Computed values

| Crystal | Symmetry | Functional | Instantaneous local moment (DFT+DMFT) [Bohr magnetons] | DMFT persistent local moment [Bohr magnetons] | Paramagnetic DMFT band gap [eV] |
|---|---|---|---|---|---|
| CaMn3Ti4O12 | Im-3 | PBEsol+DMFT at 600 K, paramagnetic | 4.805 | 4.78 | 1.5 |
| monoclinic LiBa2ZnFeN3 | Cc | PBEsol+DMFT at 600 K, paramagnetic | 3.679 | 3.57 | 0.8 |
| cubic double perovskite Ba2CaOsO6 | - | PBEsol+DMFT at 600 K, paramagnetic | 2.051 | 1.40 | 0.0 |
| double perovskite bismuth nickel manganese oxide | P2_1/c | PBEsol+DMFT at 600 K, paramagnetic | 3.141 | 2.96 | 2.3 |